Formula  Space group  System  Theory  Remark  Result
Cu₂Mg(10-10) surface  P6₃/mmc  12.8 Å film  PBEsol  -  density of states within about 0.2 eV of the Fermi energy 0.376 states/eV per atom
Al₅Ti(010) surface  C2/m  4.3 Å film  rev-vdW-DF2  -  density of states within about 0.2 eV of the Fermi energy 0.442 states/eV per atom
SnInSb(11-20) surface  P3m1  6.4 Å film  LDA  -  density of states within about 0.2 eV of the Fermi energy 0.290 states/eV per atom
Ir₂CaO₆  P-31m  -  MVS  -  density of states within about 0.2 eV of the Fermi energy 0.465 states/eV per atom; spin polarization P close to the Fermi level -92.22 %; max. atomic spin moment m_s 1.100 μ_B
MgLaPd2Ge2  -  (10-10) film, about 8 Å thick (on the ordered crystal's own axes), with Ag for the outermost Pd  HISS+SOC  doubtful  density of states within about 0.2 eV of the Fermi energy 0.504 states/eV per atom
SnAg₄Au₄  I4/mmm  -  r²SCAN  doubtful  density of states within about 0.2 eV of the Fermi energy 0.227 states/eV per atom
AlZnY₂(110) surface  Fm-3m  10.0 Å film  vdW-DF-C09  -  density of states within about 0.2 eV of the Fermi energy 0.928 states/eV per atom
Mg3PdAl3Ge2  P-62m  (10-10) surface, 11.7 Å film  r²SCAN  -  density of states within about 0.2 eV of the Fermi energy 0.259 states/eV per atom
Pb₂RuKO₆(010) surface  P2₁/c  12.5 Å film  HSE06  -  density of states within about 0.2 eV of the Fermi energy 0.115 states/eV per atom; spin polarization P close to the Fermi level -19.25 %; max. atomic spin moment m_s 1.437 μ_B
Ti2Au  I4/mmm  (001) surface, 16.7 Å film  PBEsol  -  density of states within about 0.2 eV of the Fermi energy 1.208 states/eV per atom
NbTa₂AsP₂  -  (010) surface slab, about 15 Å thick ({10-10} on the underlying hexagonal axes)  PBEsol  -  density of states within about 0.2 eV of the Fermi energy 0.380 states/eV per atom
GaCo₂Ta(110) surface  Fm-3m  6.2 Å film  WC  -  density of states within about 0.2 eV of the Fermi energy 0.829 states/eV per atom
cubic BiRb₃(110) surface  -  15.8 Å film  PBEsol  -  density of states within about 0.2 eV of the Fermi energy 0.762 states/eV per atom
Mg2RhAu  P4/mmm  (110) surface, 9.1 Å film  WC  -  density of states within about 0.2 eV of the Fermi energy 0.385 states/eV per atom
CrV₁₁(010) surface  Cmmm  12.5 Å film  HSE06  -  density of states within about 0.2 eV of the Fermi energy 1.138 states/eV per atom
ZnRh₂B(110) surface  Cmcm  5.6 Å film  HISS  -  density of states within about 0.2 eV of the Fermi energy 0.289 states/eV per atom